Computed values

Calculations on a Zr-on-Sc substitution (Zr_Sc) in scandium trialuminide in Pm-3m with DFT-r2SCAN yield a relaxation volume in a 216-site supercell of -0.3 Å3, a minimum interatomic distance between the defect atom and Al of 2.90 Å and a net atomic charge of the Zr defect atom from Bader analysis of 0.84 e.
With HSE06-D3(BJ)//r2SCAN+rVV10, we obtain for the reaction O-HfCl3* + H2O → O-HfCl2(OH)* + HCl (co-reactant's ligand exchange; following O-H* + HfCl4 → O-HfCl3* + HCl; the grafted Hf is bonded to two O and one OH of the surface; one surface proton has also moved) on hydroxylated monoclinic HfO2(001), with 7.6 bridging OH per nm² (1.06 nm² cell) (remark: not checked against measurements) a binding energy before reaction (negative if bound) of -1.14 eV, an energy of reaction between isolated reactants and isolated products of 0.45 eV and a reaction energy ΔE, separated reactants → separated products, at the most favorable site found of 0.00 eV.
Calculations on the reaction Ru(EtCp)2 → C14H17Ru* + H* (by C-H scission; Ru(EtCp)2 = bis(ethylcyclopentadienyl)ruthenium) at a full inhibitor layer of HCOOH (bound by HCOOH → CHO2* + ½ H2; 6.7 per nm²), less one molecule per cell, on bare copper(111) (slab cell with a surface area of 1.48 nm²) with r2SCAN+rVV10 (remark: an unconfirmed saddle) yield a C–H distance between the reacting atoms in the transition state of 1.88 Å, a H–Cu distance between the reacting atoms in the transition state of 1.53 Å and a C–Cu distance between the reacting atoms in the transition state of 2.10 Å.
Calculations on the aqueous cleavage of the Zr-O bond of Zr(OH)3-OSi(OH)3 (a cluster model of a silicate of Zr) by HF (3 further explicit waters, etchant at 1 mol/L, a path on which the metal first binds the new group) with LC-ωPBE-D3(BJ)/SMD//B3LYP-D4 (remark: this method missed its lab check; the change with temperature is unreliable; the metal has fewer neighbors than in many solids, so may react far more easily than its film; the metal may hold too few waters; ωB97M-V's barriers on metals are below measured ones; forms with a further bridge, which can be much lower, were left out) yield a per-bond log10 TST rate (rate in s⁻¹) for 1 M etchant at T = 80 °C of 4.7.